{"compound": "In11 S16", "space_group": "P-4m2", "method": "r2SCAN", "Bader partial charge averaged over In sites [e]": 1.40, "Bader partial charge averaged over S sites [e]": -0.96}